Simulation summary

- the reaction AlClI3* → AlI3* + Cl* on Al/Co-terminated CoAl(110): RPBE//rev-vdW-DF2 (remark: a lower path, on which other bonds change too, may exist; the saddle is mainly another motion than the bond's breaking) activation barrier relative to the adsorbed reactant 0.51 eV
- LaCl3(10-10), reaction La(CH3)* + Cl* + CH4(g) → La(CH3)2* + HCl(g) at a top La atom (originally bonded to 8 Cl), 1.96 nm² cell: RPBE//r2SCAN+rVV10 (remark: not checked against measurements) ligand-uptake reaction energy 2.92 eV
- amorphous In-Ga-Zn oxide (In:Ga:Zn = 1:3:2), O atom (bonded to 2 Ga and 1 Zn at 1.84 to 1.97 Å), defect-free, quenched sample 2: r2SCAN (remark: such values missed their lab check; a learned potential made the glass) ¹⁷O quadrupole coupling constant (C_Q) 5.73 MHz, quadrupole asymmetry parameter η 0.36
- rutile cell of 8 TiO2 formula units with 2 Ti replaced with Al and 1 O atom removed, lowest arrangement found, (101) film at -2% biaxial strain, space group P1, the ideal rutile cell's axes: PBEsol (remark: not checked against measurements) a-axis lattice constant 4.502 Å, b-axis length 4.458 Å, lattice constant c 2.964 Å, unit-cell volume per formula unit (V/Z) 29.70 Å3, maximum deviation of the cell angles from 90° 2.2 °
- β-Ga2O3, native Ga interstitial (Ga(i)), in its lowest form at each charge: DD-r2SCAN (remark: not checked against measurements) relaxation volume at charge +3, Fermi level at the top of the valence band 16.0 Å3, relaxation volume for q = +3, E_F at the CBM 37.6 Å3, dE_f/dε_∥ ((001) biaxial strain, tension positive, charge state +3, E_F = E_VBM) -221 meV/%, dE_f/dε (uniaxial stress ∥ [100], tensile ε > 0, q = +3, E_F = E_VBM) -77 meV/%
- gas-phase reaction Hf(NEt2)4 + H2O → Hf(NEt2)3(OH) + HNEt2: ωB97M(2)//PBE0-D3(BJ) (remark: not checked against measurements; the reactants first form a complex; the barrier from the reactants' complex may be much higher) ΔH^‡ at 298 K for one step, referenced to isolated reactants -23.8 kJ mol⁻¹
- clean Mo(110) surface, C atom (bonded to H, 2 C and Ru, and to Mo of the surface; C-C 1.52 to 1.53 Å, C-Ru 2.12 Å, C-surface Mo 2.29 Å; one of 2 alike) of intact adsorbed (benzene)(1,3-cyclohexadiene)ruthenium, coverage 0.89 per nm²: r2SCAN+rVV10 (remark: partly dissociated, with a bond stretched by over 18%) interatomic distance between bonded C and H atoms 1.15 Å, vertical position with respect to the top non-H surface atom prior to adsorption 2.4 Å
- amorphous indium gallium zinc oxide with an atomic ratio of In:Ga:Zn = 10:1:1, In atom (neighbours O at 2.02, 2.06, 2.07 and 2.08 Å; nearest metal In at 3.14 Å; 3.05 Å from the defect) at an O vacancy holding one H (charge 0; as H on metal; the missing O was bonded to 3 In; nearest metals In at 2.1 Å, In at 2.1 Å, In at 3.1 Å, In at 3.7 Å and Ga at 3.7 Å): LAK on r2SCAN geometries (remark: not checked against measurements; a learned potential made the glass; it may ionize in a larger cell; the isotropic part lacks core polarization; this form is never the stable one in HSE06) ¹¹⁵In isotropic hyperfine coupling constant 346 MHz, ¹¹⁵In hyperfine coupling tensor principal component (smallest in magnitude) 339 MHz, middle eigenvalue of the In-115 hyperfine matrix (ordered by magnitude) 339 MHz, A_max(¹¹⁵In) (hyperfine principal value of largest magnitude) 362 MHz
- BN (space group F-43m), Mo on B's site, charge +1, 2 unpaired electrons, no free-carrier scattering, 1e20 defects/cm³: HSE06 (partly with r2SCAN force constants) + T-matrix and Boltzmann transport (remark: the same calculation in r2SCAN missed its lab check on dopants that give free carriers; the defect's scattering is probably a little low; leaves out scattering by the defect's spin or reorientation; from a small supercell, whose images affect the defect strongly) κ_lat at 300 K with boundary scattering (L = 20 nm) 57.9 W m⁻¹ K⁻¹, κ_lat at 300 K with boundary scattering (L = 100 nm) 143 W m⁻¹ K⁻¹, κ_lat at 300 K with boundary scattering (L = 1000 nm) 243 W m⁻¹ K⁻¹
- gas-phase dissociation Hnacnac → CH3NC(CH3)CHC(CH3)NH + CH3, parent molecule: N,N'-dimethyl-2,4-pentanediimine (enamine): ωB97M-V//ωB97X-D3(BJ) (remark: not checked against measurements) 0 K bond dissociation energy 3.13 eV
- amorphous indium gallium zinc oxide with an atomic ratio of In:Ga:Zn = 5:1:3, metal with a share of the trapped electrons at interstitial H (charge -1; with two electrons trapped on metals): HSE06 ΔSCF on r2SCAN geometries (remark: not checked against measurements; a learned potential made the glass; without the cell's charged background, about 0.2 eV higher per unit of positive charge; most sites may ionize in a larger cell; most sites include a lasting rearrangement of the glass; most sites are probably less stable than at charge +1) ΔE_B(Zn 2p) relative to the Zn average in the defect-free film (mean of 5 sites where the atom is Zn) -0.08 eV, Zn 2p XPS binding-energy shift from the element's average in the defect-free film (lowest of 5 sites occupied by Zn) -0.19 eV, Zn 2p core-level shift (CLS) from the mean Zn 2p BE of the defect-free film, maximum across the 5 sites that are Zn 0.06 eV
- C (space group Fd-3m), substitutional Y dopant (YC): DD-RSH-CAM minimum Y–C interatomic distance in charge state -1 1.95 Å, off-center distance of the Y dopant, charge state -1 0.12 Å
- gas-phase reaction Si(CH3)3(OC(CH3)(CHC(CH3)(O))) → Si(CH2)(CH3)(OC(CH3)(CHC(CH3)(O))) + CH4: r2SCAN+rVV10//PBE0-D3(BJ) (remark: not checked against measurements) heat of reaction, ΔH, at 298 K 111.9 kJ mol⁻¹
- gaseous SeH(CF3)⁺, doublet, cation of: hydrido(trifluoromethyl)selenium: ωB97X-D3(BJ) Hirshfeld charge q(Se) 0.62 e, Hirshfeld charge q(H) 0.14 e, Hirshfeld partial charge of the trifluoromethyl (CF₃) ligand 0.24 e, spin population (Hirshfeld) of the selenium atom 0.95, spin population (Hirshfeld) of the hydrogen atom 0.02, spin population on CF₃ (Hirshfeld) 0.03
- wurtzite-type AlN with calcium substituted on 16.7% and titanium on 16.7% of the cation sites, (0001) film at -3% biaxial strain, one quasi-random Al32Ca8Ti8N48 cell: LDA (remark: the same calculation in r2SCAN+rVV10 missed its lab check) thickness-mode electromechanical coupling coefficient kt² 3.7 %
- wurtzite ZnO (space group P63mc), Cu on Zn's site next to interstitial H, charge 0, Cs symmetry, local vibrational mode: the 2nd highest of 4, a bend or wag of H across its bond to O: PBEsol at r2SCAN's lattice ν_harm 806 cm-1
- YRh3C (space group Pm-3m), r2SCAN structure: HSE06 + Boltzmann transport with a constant mean free path (remark: the same calculation in r2SCAN missed its lab check; the mean Hall coefficient's sign depends on the scattering that is assumed) ordinary Hall coefficient R_0 in the weak-field limit at 295 K (negative for electron-like carriers) -11.0 ×10⁻¹⁰ m³/C
- CH3C(CH2)OH on the Al-terminated (100) surface of RuAl: rev-vdW-DF2 change in zero-point energy upon adsorption -0.03 eV, q_Bader(ads) -1.60 e, adsorption-induced work function shift Δφ for a surface area of 1.07 nm² per adsorbate 0.06 eV, highest adsorbate normal-mode frequency (harmonic approximation) 3519 cm-1
- amorphous carbon-doped silicon oxide (SiCOH) with a methyl/Si molar ratio of unity (represented by Si22C22O33H66), reaction Si-O + NH3 → Si-NH2 + H-O of one molecule with one Si-O bond, at one 1.65 Å bond picked for a low transition state and for a low product, with the attacked Si bonded to 3 O and 1 C, and the leaving O to 2 Si at an angle of 128° to the bond: r2SCAN on r2SCAN+rVV10 geometries (remark: not checked against measurements; the glass is a bond-switching model) reactant complex energy with respect to the isolated molecule and the empty glass -0.04 eV
- GaN, antisite Ga on the N sublattice (GaN), charge +3, spin 1/2, about Cs symmetry, nucleus: N with 4 Ga at 1.93 to 1.96 Å, 2.91 Å from the atom with the most spin, mean of 2 alike: HSE06 (remark: this charge is never the stable one) principal component of A(¹⁴N) with the smallest absolute value 20.4 MHz, principal component of A(¹⁴N) with the second-largest magnitude 20.6 MHz, largest-magnitude principal value of the ¹⁴N hyperfine tensor 35.2 MHz, core-polarization contribution to the ¹⁴N isotropic hyperfine coupling constant -4.62 MHz
- ion-pair production in the gas phase (e + SiClBr3 → SiBr3⁺ + Cl⁻ + e): r2SCAN-D4//ωB97X-D3(BJ) (remark: not checked against measurements) 0 K thermochemical threshold energy 8.49 eV
- OH⁻-induced splitting of the B–O bond in the borosilicate glass model BF2-OSi(OH)3 under aqueous conditions, 3 further explicit waters, etchant at 1 mol/L, associative path: DLPNO-CCSD(T)/CBS//B3LYP-D4 plus ωB97M-V/SMD solvation (remark: this method missed its lab check) ΔG of the reactant complex vs. separated reactants (25 °C) -24.4 kJ mol⁻¹, Gibbs energy of the addition intermediate at 25 °C measured from the isolated reactants -111.4 kJ mol⁻¹, ΔG_PC relative to isolated reactants (T = 25 °C) -107.6 kJ mol⁻¹
- transfer of a single bromine atom from adsorbed Al(CH3CH(CH2)CH3)Br2 to the aluminum-terminated Al3Ta(110) surface leaving adsorbed Al(CH3CH(CH2)CH3)Br: rev-vdW-DF2 (remark: this method missed its lab check; the top lies below the separated reactants or products) activation barrier relative to the adsorbed reactant 0.35 eV, E_a,app (from the gas-phase reactant) -1.89 eV
- Al6Re (space group Cmcm), native Al interstitial (Al(i)): r2SCAN + transition-state theory with r2SCAN vibrations (remark: this method missed its lab check on diffusion in compounds) log10 of the defect diffusion coefficient along the b axis in cm²/s at 300 °C -8.3
- ZnInGaO4 (space group R3m), Cr dopant on a Ga site (CrGa): r2SCAN no. of unpaired electrons for defect charge +3 0.0, no. of unpaired electrons for defect charge +2 1, no. of unpaired electrons for defect charge +1 2, no. of unpaired electrons for defect charge 0 3, local magnetic moment on the Cr atom in charge state +2, within its PAW sphere 1.08 μB, local magnetic moment on the Cr atom in charge state +1, within its PAW sphere 1.83 μB
- anosovite-type Ta3N5, Fe dopant on a Ta site (FeTa), on the 4c site with 6 N neighbours at a mean 2.08 Å: r2SCAN with HSE06 band edges (remark: a further charge may be stable; this method missed its lab check) max. stable charge state q 4 e
- SiOCH model surface of methylated a-SiO2 (2.8 Si-CH3/nm², 1.4 OH/nm²), reaction O-H* + Ru(dmpd)2 → O-Ru(dmpd)* + Hdmpd (Ru(dmpd)2 = bis(2,4-dimethylpentadienyl)ruthenium) at a full inhibitor layer of bis(dimethylamino)dimethylsilane (bound by SiMe2(NMe2)2 + H* → SiC4H12N* + C2H7N; 0.7 per nm²), 1.45 nm² cell: rev-vdW-DF2//r2SCAN+rVV10 (remark: not checked against measurements; one patch of a glass that a learned potential made; the slab may have a lower form) ΔE_r for forming the adsorbed products from the non-interacting reactants 1.84 eV, reaction energy to the fully separated products, referenced to the separated reactants 1.52 eV
- single Zn atom on free-standing ML 1H-TaS2 with one empty S column: r2SCAN+rVV10 on rev-vdW-DF2 geometries (remark: this method missed its lab check; noisy, as this method makes the sheet falsely magnetic) binding energy at the most stable site, relative to the free atom (positive = bound) 1.75 eV, penetration transition-state energy vs. free atom -0.49 eV, energy of the lowest-energy site referenced to the adatom on the pristine sheet -0.83 eV, energy relative to an adatom on the pristine sheet at the transition state for passing through 0.43 eV
- gas-phase DEA reaction TaO2H + e⁻ → TaO2⁻ + H: PBE0-D3(BJ)//ωB97X-D3(BJ) (remark: not checked against measurements) 0 K thermochemical threshold energy 0.83 eV
- α-Al2O3 (space group R-3c), vacancy of O, charge +2, atom: O with 4 Al at 1.87 to 1.97 Å, 2.4 Å from the defect: HSE06 ΔSCF on r2SCAN geometries (remark: such values missed their lab check) change in oxygen 1s binding energy from its perfect-crystal value 1.04 eV
- gas-phase EI fragmentation pathway TeH(SH) + e⁻ → [TeH]⁺ + SH + 2e⁻: r2SCAN-D4//ωB97X-D3(BJ) (remark: not checked against measurements) 0 K thermochemical threshold energy 11.15 eV
- amorphous In-Ga-Zn oxide (In:Ga:Zn = 1:3:6), Zn atom (neighbours O at 1.90, 1.92 and 1.96 Å; H at 1.89 Å; nearest metal Ga at 2.95 Å; 1.89 Å from the defect) at an O vacancy holding one H (charge 0; as H on metal; the missing O was bonded to 2 In, 1 Ga and 1 Zn; nearest metals In at 1.9 Å, Zn at 2.0 Å, Ga at 2.6 Å, In at 2.6 Å and Zn at 3.0 Å): HSE06 on r2SCAN geometries (remark: a learned potential made the glass; this form is never the stable one in HSE06) spin-up minus spin-down s-electron count in the atomic PAW sphere 0.002 electrons, p contribution to the atom's net spin in its projector augmented-wave (PAW) sphere 0.003 electrons, l = 2 spin population in the atom's PAW augmentation sphere 0.002 electrons